Computed values

| formula | symmetry | system | theory | remark | result |
|---|---|---|---|---|---|
| Au₂AgSn | P4/mmm, no. 123 | - | GGA-PBEsol | - | N(E) within ~0.2 eV of EF 0.276 states/eV per atom; average electron speed at the Fermi level 10.12 10⁵ m/s; VRH shear modulus G 23.88 GPa; modulus of elasticity (Hill average) 67.04 GPa; second-order elastic constant C11 123.3 GPa; second-order elastic constant C12 110.9 GPa |
| Fr₂MnCl₆ | Fm-3m, no. 225 | - | r2SCAN+SOC | doubtful | me* 1.35 m_e |
| Hf₂BiN | P6₃/mmc, no. 194 | - | AM05 | - | volume 17.1 Å³ per atom |
| Y2TeSe | R3m | -1.5% uniaxial strain along [11-20] | PET-OMat-S (machine-learned potential) | - | volume 26.5 Å³ per atom |